Calculated properties

Q: What does HSE06-D3(BJ)//r2SCAN+rVV10 give for a neutral P atom on C's site in clean diamond(001)-2×1 (1.01 nm² cell) (remark: r2SCAN+rVV10 missed its lab check; a carrier lies partly on the slab's underside; its electronic state is in doubt; the reference's carrier lies at the surface, so it depends on that one's depth)?
A: The segregation energy from the ninth to the third atomic layer (between the dimer rows), negative if favourable is -2.43 eV, the E_seg, 9th → 4th layer, between dimer rows (negative if favorable) is -1.73 eV, the E_seg, 9th → 4th layer, under a dimer row (negative if favorable) is -0.02 eV and the segregation energy from the ninth to the sixth atomic layer, negative if favourable is -0.42 eV.